First-principles data

Compound, Space group, Case, Method, Remark, Result, experiment
YSc₅Al₄, "P4/mmm, No. 123", -, r2SCAN, -, E_f -0.39 eV atom⁻¹, -
SnPtS₄, "P3̄m1, No. 164", at 0.5 gigapascals, HSE06+D3(BJ), -, calculated band gap 1.54 eV, -
SrPtSi₃, "I4mm, No. 107", -, HSE06, without LO-TO splitting, highest Γ-point phonon frequency 388 1/cm, -
Ta₂GaC MAX phase, "P6₃/mmc, No. 194", "ε_[11̄00] = +2.4%, uniaxial", PBEsol, -, frequency of the lowest Γ-point optical mode (negative values denote imaginary frequencies) 63.40 1/cm, -
RbMg₄P₂As, "P4/mmm, No. 123", "+3.6% strain along [100], no Poisson relaxation", LDA, -, strain energy 8.384 meV/atom; axial stress under uniaxial loading (tensile positive) 3.112 GPa, -
RbIBr₂ (rubidium dibromoiodate), "R3̄m, No. 166", -, PBEsol, -, Θ_D (elastic) 100.5 K, -
ordered GaP₀.₅As₀.₅, "Pmn2₁, No. 31", -, HSE06, -, calculated minimum direct band gap 2.025 eV, "GaP0.5As0.5 (alloy, F-43m): smallest direct gap = 2.04 eV (polycrystal, 1e+17 carriers per cm³, 300 K, electroreflectance)"
ordered HgS₀.₄Se₀.₂Te₀.₄, "R3m, No. 160", -, PBEsol, -, average volume per atom 29.6 Å³ per atom, -